formula; space group; system; method; remark; result; measured
Sn2WMoTe8; P3m1; -; DFT (r2SCAN); -; "R(589 nm) 40.39 %; n(589 nm) 3.343; extinction coefficient κ (λ = 589 nm) 1.889; n(193 nm) 1.312; extinction coefficient κ (λ = 193 nm) 2.082"; -
Co2PdGeSi2; P4/mmm; -; DFT (r2SCAN); -; "R(589 nm) 53.09 %; n(589 nm) 2.527; extinction coefficient κ (λ = 589 nm) 3.018; n(193 nm) 2.400; extinction coefficient κ (λ = 193 nm) 2.814"; -
Ni3AlSi2; P4/mmm; at a pressure of 2.5 GPa; DFT (PBEsol); -; "R(589 nm) 56.19 %; n(589 nm) 2.701; extinction coefficient κ (λ = 589 nm) 3.312; n(193 nm) 2.227; extinction coefficient κ (λ = 193 nm) 3.272"; -
NbCu; P4/mmm; -; DFT (r2SCAN); -; "R(589 nm) 53.33 %; n(589 nm) 2.823; extinction coefficient κ (λ = 589 nm) 3.095; n(193 nm) 1.558; extinction coefficient κ (λ = 193 nm) 2.098"; -
Ba3Sc2O7; I4/mmm; -; DFT (r2SCAN); -; "R(589 nm) 1.318 %; n(589 nm) 1.134; extinction coefficient κ (λ = 589 nm) 0.207; n(193 nm) 2.459; extinction coefficient κ (λ = 193 nm) 0.745"; -
Zr2Ta3Cr; R-3m; -; LAK; -; "R(589 nm) 56.97 %; n(589 nm) 3.724; extinction coefficient κ (λ = 589 nm) 3.508; n(193 nm) 1.504; extinction coefficient κ (λ = 193 nm) 2.553"; -
Ti4N5; I4/m; -; DFT (r2SCAN); -; "R(589 nm) 39.99 %; n(589 nm) 3.613; n(193 nm) 2.181; extinction coefficient κ (λ = 193 nm) 1.973"; -
AgNi; P4/mmm; -; v2-sregTM; -; "R(589 nm) 54.51 %; n(589 nm) 2.338; extinction coefficient κ (λ = 589 nm) 3.069; n(193 nm) 1.202; extinction coefficient κ (λ = 193 nm) 1.398"; -
Ir8Ni; I4/mmm; -; OFR2; -; "R(589 nm) 76.63 %; n(589 nm) 2.861; extinction coefficient κ (λ = 589 nm) 5.836; n(193 nm) 0.914; extinction coefficient κ (λ = 193 nm) 1.929"; -
NbCo2Ag; Fm-3m; -; rMS-RPBEl; -; "R(589 nm) 55.01 %; n(589 nm) 3.770; extinction coefficient κ (λ = 589 nm) 3.281; n(193 nm) 1.087; extinction coefficient κ (λ = 193 nm) 1.777"; -
niobium trialuminide; Pmm2; -; DFT (r2SCAN); -; "R(589 nm) 55.64 %; n(589 nm) 4.638; extinction coefficient κ (λ = 589 nm) 3.167; n(193 nm) 1.021; extinction coefficient κ (λ = 193 nm) 2.881"; -
copper aluminum ditelluride; R3m; -; DFT (r2SCAN); -; "R(589 nm) 29.03 %; n(589 nm) 3.262; extinction coefficient κ (λ = 589 nm) 0.469; n(193 nm) 1.496; extinction coefficient κ (λ = 193 nm) 2.228"; CuAlTe2 (chalcopyrite, I-42d): refractive index 3.3
InNbP2O8; C2/m; at a pressure of 6 GPa; DFT (r2SCAN); doubtful: the result may have an error that comes from the set-up or the analysis; "R(589 nm) 5.103 %; n(589 nm) 1.564; extinction coefficient κ (λ = 589 nm) 0.135"; -
lead zirconate; R-3c; +3% shear deformation between [1-100] and [0001]; HSE06+BSE; -; "R(589 nm) 20.24 %; n(589 nm) 2.636"; unstrained PbZrO3 (Pbam): refractive index 2.16 (at 589 nm, least principal value)
Ti2Pt2In; P4/mbm; -; DFT (LDA); -; "R(589 nm) 59.62 %; extinction coefficient κ (λ = 589 nm) 3.781; n(193 nm) 1.087; extinction coefficient κ (λ = 193 nm) 2.539"; -
TlAlPAs; I4_1md; -; MS-PBEl; -; "R(589 nm) 56.98 %; n(589 nm) 3.068; extinction coefficient κ (λ = 589 nm) 3.461; n(193 nm) 1.248; extinction coefficient κ (λ = 193 nm) 2.464"; -
Pt2Cu3Au3; Pm; ordered, space group Pm, 43% unlike pairs; DFT (r2SCAN); -; "R(589 nm) 67.75 %; n(589 nm) 1.832; extinction coefficient κ (λ = 589 nm) 3.834; extinction coefficient κ (λ = 193 nm) 1.592"; -
CuPtCo2O4; P2/m; -; DFT (PBEsol); -; "R(589 nm) 47.73 %; n(589 nm) 3.222; n(193 nm) 1.607"; -
pyrochlore bismuth iridate; -; -; DFT (r2SCAN); -; "R(589 nm) 10.76 %; n(589 nm) 1.890; extinction coefficient κ (λ = 589 nm) 0.345; n(193 nm) 1.777; extinction coefficient κ (λ = 193 nm) 1.923"; -
Cu4Pd3Sn3; P3m1; -; DFT (PBEsol); -; "R(589 nm) 72.04 %; n(589 nm) 1.593; extinction coefficient κ (λ = 589 nm) 4.009; n(193 nm) 0.924; extinction coefficient κ (λ = 193 nm) 1.691"; -
YAgO3; R-3c; -; DFT (PBEsol); doubtful: two programs disagree under PBEsol; "R(589 nm) 21.20 %; extinction coefficient κ (λ = 589 nm) 1.057"; -
Mo4SiC2P; P-6m2; -; DFT (PBEsol); -; "R(589 nm) 65.94 %; n(589 nm) 2.462; n(193 nm) 2.197; extinction coefficient κ (λ = 193 nm) 2.702"; -
CuYS2; P-4m2; -; HSE06+BSE; -; "R(589 nm) 24.29 %; n(589 nm) 2.943"; -
Hg3ZnS2Se2; Cmm2; -; hybrid DFT (HSE06); -; "R(589 nm) 24.72 %; n(589 nm) 2.919; extinction coefficient κ (λ = 589 nm) 0.389; n(193 nm) 2.223; extinction coefficient κ (λ = 193 nm) 1.607"; -
antiperovskite Sr3SnO; Pm-3m; -2% biaxial strain in the (001) plane; EV93; -; "R(589 nm) 35.32 %; n(589 nm) 3.220; extinction coefficient κ (λ = 589 nm) 1.451; n(193 nm) 0.926; extinction coefficient κ (λ = 193 nm) 1.401"; -
CdPbP2; P-4m2; -; DFT (r2SCAN); -; "R(589 nm) 32.29 %; n(589 nm) 3.090; extinction coefficient κ (λ = 589 nm) 1.235; n(193 nm) 1.383; extinction coefficient κ (λ = 193 nm) 2.271"; -
Ru2RhNi2Ga5; R-3m; -; DFT (PBEsol); -; "R(589 nm) 47.55 %; n(589 nm) 2.847; extinction coefficient κ (λ = 589 nm) 2.629; n(193 nm) 2.462; extinction coefficient κ (λ = 193 nm) 2.422"; -
SrIrNiBiSb; P4/nmm; -; DFT (r2SCAN); -; "R(589 nm) 44.24 %; n(589 nm) 2.231; extinction coefficient κ (λ = 589 nm) 2.359; n(193 nm) 1.846; extinction coefficient κ (λ = 193 nm) 2.015"; -
HIrS2; Pmn21; -; GW (G₀W₀@r2SCAN); doubtful; "R(589 nm) 37.71 %; n(589 nm) 4.077; extinction coefficient κ (λ = 589 nm) 0.636"; -
HfSn2; Cmcm; +1.5% shear deformation between [001] and [010]; DFT (r2SCAN); -; "R(589 nm) 55.61 %; n(589 nm) 3.957; extinction coefficient κ (λ = 589 nm) 3.330; n(193 nm) 1.048; extinction coefficient κ (λ = 193 nm) 2.799"; -
VMo3; Fm-3m; at 5 GPa; DFT (r2SCAN); -; "R(589 nm) 59.86 %; n(589 nm) 3.777; extinction coefficient κ (λ = 589 nm) 3.849; n(193 nm) 0.886; extinction coefficient κ (λ = 193 nm) 3.292"; -
B19 TiPt; Pmma; uniaxial ε_[010] = +4.5%, ε⊥ = 0; WC; -; "R(589 nm) 50.36 %; n(589 nm) 3.514; extinction coefficient κ (λ = 589 nm) 2.818; n(193 nm) 1.340; extinction coefficient κ (λ = 193 nm) 2.461"; -